Calculated properties

r2SCAN meta-GGA predicts that the (11-20) facet of YPdIn [P-62m] (outermost layer In, subsurface 2 Y and, on the other side, outermost layer 2 In, subsurface 3 Pd) has a mean surface energy of 1.30 J/m² and a mean tensile surface stress averaged over directions of 0.9 N/m.

r2SCAN meta-GGA predicts that the (101) facet of tantalum monoarsenide [I41md] (outermost layer As, subsurface Ta) has a mean surface energy of 2.38 J/m² and a mean tensile surface stress averaged over directions of 2.1 N/m.

r2SCAN meta-GGA predicts that the (01-12) surface of Ta14AuS2 [R-3] (ending in Ta over Ta and, on the other side, ending in S over Ta) has a mean surface energy of 2.63 J/m² and a mean tensile surface stress averaged over directions of 2.9 N/m.

r2SCAN+rVV10 predicts that the (0001) facet of Ba2Mn2Sb2O [P63/mmc] (outermost layer BaO, subsurface Mn and, on the other side, outermost layer Mn, subsurface Sb) has a mean surface energy of 0.88 J/m² and a mean tensile surface stress averaged over directions of 1.3 N/m.